{"formula": "ZnRhF6", "sg": "R-3", "case": "+2.4% biaxial strain in the (0001) plane", "xc": "r²SCAN", "lattice parameter a [Å]": 5.098, "c [Å]": 13.43, "density [g cm⁻³]": 4.653, "mean nearest-neighbor separation [Å]": 1.932, "d_min(Rh–first shell) [Å]": 1.920, "first-shell Rh bond distance (max.) [Å]": 1.920}
{"formula": "zinc-blende GaN", "sg": "F-43m", "case": "-3% uniaxial strain along [111]", "xc": "r²SCAN", "lattice parameter a [Å]": 4.479, "density [g cm⁻³]": 6.194, "mean nearest-neighbor separation [Å]": 1.923, "d_min(Ga–first shell) [Å]": 1.923, "first-shell Ga bond distance (max.) [Å]": 1.945, "mean ε_trans [%]": 0.580, "experimental value": "unstrained GaN (zincblende, F-43m): a = 4.5 Å (298 K), density 6.095 g/cm³"}